Simulation summary

| Compound | System | Functional | Remark | Result |
|---|---|---|---|---|
| Ir(111) with 8.8×10¹⁴ O/cm² on its terrace | etch step *IrO + *O → IrO2(g) (the Ir is an adatom, and takes O from the terrace), 1.02 nm² supercell | r²SCAN+rVV10 | not checked against measurements; a higher saddle may lie on the way | activation barrier 0.36 eV |
| Al(MeCp) adsorbed on Al/Sc-terminated Al3Sc(111) | - | r²SCAN+rVV10//rev-vdW-DF2 | the same calculation in rev-vdW-DF2 missed its lab check | adsorption energy, with more negative values meaning stronger binding -2.25 eV; formation energy referenced to solid Al and gas-phase CH4 and H2 6.08 eV |
| amorphous In-Ga-Zn oxide (In:Ga:Zn = 4:2:3) | Zn atom (bonded to 4 O at 1.90 to 2.23 Å), defect-free, quenched sample 6 | r²SCAN | such values missed their lab check; a learned potential made the glass | ⁶⁷Zn quadrupolar coupling constant C_Q 30.8 MHz; EFG tensor asymmetry 0.81 |
| perovskite SrTiO3 with 1 Bi for Sr and 1 Li for Sr in 4 formula units | lowest arrangement found, stress-free, space group Pm | r²SCAN+rVV10 | not checked against measurements | theoretical bandgap 2.75 eV |